DFT results

r²SCAN gives orthorhombic Cu2Au7Al2 (Immm, orthorhombic) a N_3d(EF) of Cu in states/(eV·Cu atom) of 0.093, a N_5d(EF) of Au in states/(eV·Au atom) of 0.074 and a N_3p(EF) of Al in states/(eV·Al atom) of 0.40.
r²SCAN gives tetragonal Zr3P (P4_2/n, tetragonal) a N_4d(EF) of Zr in states/(eV·Zr atom) of 0.81 and a N_3p(EF) of P in states/(eV·P atom) of 0.093.
r²SCAN predicts that Ni7AlAs2 (I4/mmm) has a N_3d(EF) of Ni in states/(eV·Ni atom) of 0.33, a N_3p(EF) of Al in states/(eV·Al atom) of 0.14, a N_4s(EF) of As in states/(eV·As atom) of 0.023 and a N_4p(EF) of As in states/(eV·As atom) of 0.27.
r²SCAN gives orthorhombic CaIrGaAl3 (Pmma, orthorhombic) a N_3d(EF) of Ca in states/(eV·Ca atom) of 0.20, a N_5d(EF) of Ir in states/(eV·Ir atom) of 0.22, a N_4s(EF) of Ga in states/(eV·Ga atom) of 0.017, a N_4p(EF) of Ga in states/(eV·Ga atom) of 0.27 and a N_3p(EF) of Al in states/(eV·Al atom) of 0.22.
r²SCAN+rVV10 predicts that orthorhombic Y6BiSe4 (Cmcm, orthorhombic) has a N_4d(EF) of Y in states/(eV·Y atom) of 0.86, a N_6s(EF) of Bi in states/(eV·Bi atom) of 0.013, a N_6p(EF) of Bi in states/(eV·Bi atom) of 0.065 and a N_4p(EF) of Se in states/(eV·Se atom) of 0.073.
r²SCAN gives rhombohedral AuSc6O12 (R-3, rhombohedral) a N_5d(EF) of Au in states/(eV·Au atom) of 0.16, a N_3d(EF) of Sc in states/(eV·Sc atom) of 0.047 and a N_2p(EF) of O in states/(eV·O atom) of 0.56.
r²SCAN predicts that tetragonal Sc5Ni2Ir (I4/mcm, tetragonal) has a N_3d(EF) of Sc in states/(eV·Sc atom) of 0.98, a N_3d(EF) of Ni in states/(eV·Ni atom) of 0.42 and a N_5d(EF) of Ir in states/(eV·Ir atom) of 0.13.
r²SCAN predicts that Ge3Se2S (C2/m) has a N_4s(EF) of Ge in states/(eV·Ge atom) of 0.00, a N_4p(EF) of Ge in states/(eV·Ge atom) of 0.002, a N_4p(EF) of Se in states/(eV·Se atom) of 0.001 and a N_3p(EF) of S in states/(eV·S atom) of 0.001.
r²SCAN gives monoclinic Cu3S2F2 (P2_1/c, monoclinic) a N_3d(EF) of Cu in states/(eV·Cu atom) of 0.16, a N_3p(EF) of S in states/(eV·S atom) of 0.27 and a N_2p(EF) of F in states/(eV·F atom) of 0.041.
r²SCAN gives orthorhombic ZrPd2Pt5 (Fmmm, orthorhombic) a N_4d(EF) of Zr in states/(eV·Zr atom) of 0.32, a N_4d(EF) of Pd in states/(eV·Pd atom) of 0.63 and a N_5d(EF) of Pt in states/(eV·Pt atom) of 0.88.
r²SCAN predicts that tetragonal Ti5VRh4 (P4/mmm, tetragonal) has a N_3d(EF) of Ti in states/(eV·Ti atom) of 0.99, a N_3d(EF) of V in states/(eV·V atom) of 0.80 and a N_4d(EF) of Rh in states/(eV·Rh atom) of 0.63.
r²SCAN predicts that cubic MnInCr4S8 (F-43m, cubic) has a N_3d(EF) of Mn in states/(eV·Mn atom) of 0.44, a N_5s(EF) of In in states/(eV·In atom) of 0.15, a N_5p(EF) of In in states/(eV·In atom) of 0.18, a N_3d(EF) of Cr in states/(eV·Cr atom) of 0.62 and a N_3p(EF) of S in states/(eV·S atom) of 0.12.